{"formula": "Al1 Ni8 Ta3", "sg": "R3m", "xc": "PET-OMat-S (machine-learned potential)", "bulk modulus [GPa]": 212}
{"formula": "Al1 La1 O8 Ta2", "sg": "C2", "xc": "MACE-MPA-0 (machine-learned potential)", "bulk modulus [GPa]": 91}
{"formula": "ordered In0.75Ga0.25P", "sg": "P-43m", "xc": "PET-OMat-S (machine-learned potential)", "bulk modulus [GPa]": 62}
{"formula": "Al2BAs3", "sg": "P3m1", "xc": "GGA-PBE", "bulk modulus [GPa]": 76}